Calculated properties

Within r²SCAN+rVV10, one Ar atom in silicon-rich hydrogenated amorphous silicon nitride (SiN:H) with 13% H (modelled as Si52N56H16) (at one cell's bottleneck, in a ring of 6 Si and 4 N atoms, centred 1.04 Å from the nearest atom of the undisturbed glass, closest contact Ar to Si 2.35 Å, at the transition state) (remark: the glass is a bond-switching model; bonds of the glass change) is found to have a harmonic wavenumber of the guest with the glass held still (highest mode) of 340 cm-1 and a harmonic wavenumber of the guest with the glass held still (2nd highest mode) of 210 cm-1.

One NO molecule in amorphous Si36O75H6 cell representing SiO2 with one OH per six silicon atoms (at one cell's bottleneck, in a ring of 10 Si and 10 O atoms, centred 2.34 Å from the nearest atom of the undisturbed glass, closest contact N to O 2.51 Å, at the transition state) was studied in r²SCAN+rVV10 (remark: the glass is a bond-switching model; the search can miss sites where the gas takes an electron or reacts), where its harmonic wavenumber of the guest with the glass held still (highest mode) equals 1970 cm-1, its harmonic wavenumber of the guest with the glass held still (2nd highest mode) equals 260 cm-1, its harmonic wavenumber of the guest with the glass held still (3rd highest mode) equals 220 cm-1, its harmonic wavenumber of the guest with the glass held still (4th highest mode) equals 110 cm-1 and its harmonic wavenumber of the guest with the glass held still (5th highest mode) equals 70 cm-1.